Within r2SCAN+rVV10, Y2SbSe (Pmmn) is found to have an elastic shear modulus of 44 GPa and a Young's modulus of 111 GPa.
Within r2SCAN+rVV10, α-La2S3 is found to have an elastic shear modulus of 37 GPa and a Young's modulus of 95 GPa.
TbB (Cmcm) was studied in r2SCAN+rVV10, where its elastic shear modulus equals 47 GPa and its Young's modulus equals 116 GPa.
YNi2In (Pmma) was studied in r2SCAN, where its elastic shear modulus equals 47 GPa and its Young's modulus equals 122 GPa.
Cs2AgSbCl6 double perovskite (Fm-3m) was studied in r2SCAN+rVV10, where its elastic shear modulus equals 12 GPa and its Young's modulus equals 33 GPa.
Within r2SCAN+rVV10, Ba3IrIn (P21/c) is found to have an elastic shear modulus of 10 GPa and a Young's modulus of 27 GPa.
Within PBEsol, Zr4ZnGa10Al (P4mm) is found to have an elastic shear modulus of 77 GPa and a Young's modulus of 187 GPa.
Ba3GaO (Pm-3m) was studied in r2SCAN, where its elastic shear modulus equals 17 GPa and its Young's modulus equals 44 GPa.
Within r2SCAN+U, Mg7PtMo16O32 (P1) is found to have an elastic shear modulus of 43 GPa and a Young's modulus of 119 GPa.
Within r2SCAN+rVV10, Pb7ZrSn8Te16 (C2/m) is found to have an elastic shear modulus of 13 GPa and a Young's modulus of 37 GPa.
LaCrO4 (P21/c) was studied in r2SCAN+rVV10, where its elastic shear modulus equals 45 GPa and its Young's modulus equals 120 GPa.
Na3Ba7Ir2 (Cmmm) was studied in r2SCAN, where its elastic shear modulus equals 9 GPa and its Young's modulus equals 22 GPa.
Ta6C3N (R3) was studied in r2SCAN, where its elastic shear modulus equals 141 GPa and its Young's modulus equals 365 GPa.
Rb2ZrV2O8 (P-3) was studied in r2SCAN+U, where its elastic shear modulus equals 16 GPa and its Young's modulus equals 40 GPa.
Ta5N6 (P63/mcm) was studied in r2SCAN, where its elastic shear modulus equals 178 GPa and its Young's modulus equals 449 GPa.
Sc2ZrCo (Pnma) was studied in r2SCAN, where its elastic shear modulus equals 31 GPa and its Young's modulus equals 83 GPa.
Sb4SiSe8 (F-43m) was studied in r2SCAN+rVV10, where its elastic shear modulus equals 6 GPa and its Young's modulus equals 18 GPa.
Within LDA, Nb3Te2 (I4/mmm) is found to have an elastic shear modulus of 32 GPa and a Young's modulus of 82 GPa.
Th2Cu2Tl (Cmmm) was studied in r2SCAN, where its elastic shear modulus equals 31 GPa and its Young's modulus equals 82 GPa.
ScHf3N2 (P63/mmc) was studied in r2SCAN, where its elastic shear modulus equals 111 GPa and its Young's modulus equals 270 GPa.
LiMgBO3 (P-6) was studied in r2SCAN+U, where its elastic shear modulus equals 31.7 GPa and its Young's modulus equals 86.6 GPa.
BaMn3O6 (Pnma) was studied in r2SCAN, where its elastic shear modulus equals 40 GPa and its Young's modulus equals 107 GPa.
Within r2SCAN, MgHfBi (I4/mmm) is found to have an elastic shear modulus of 35 GPa and a Young's modulus of 89 GPa.
ZrNbN2 (P4/mmm) was studied in r2SCAN, where its elastic shear modulus equals 150 GPa and its Young's modulus equals 383 GPa.
Hf5NiSn3 (P63/mcm) was studied in LDA, where its elastic shear modulus equals 69 GPa and its Young's modulus equals 178 GPa.
Within r2SCAN, KCaAs (P4/nmm) is found to have an elastic shear modulus of 12 GPa and a Young's modulus of 30 GPa.
Within r2SCAN, RhCuGa2 (Fm-3m) is found to have an elastic shear modulus of 26 GPa and a Young's modulus of 73 GPa.
Within r2SCAN+rVV10, Gd3MgO (Pm-3m) is found to have an elastic shear modulus of 42 GPa and a Young's modulus of 105 GPa.
CuHgSI (Pna21) was studied in r2SCAN, where its elastic shear modulus equals 13 GPa and its Young's modulus equals 34 GPa.
YZnPO (R-3m) was studied in r2SCAN, where its elastic shear modulus equals 62 GPa and its Young's modulus equals 156 GPa.
MnIr2 (Cmmm) was studied in r2SCAN, where its elastic shear modulus equals 161 GPa and its Young's modulus equals 400 GPa.
columbite-type NiV2O6 was studied in r2SCAN+U, where its elastic shear modulus equals 75 GPa and its Young's modulus equals 196 GPa.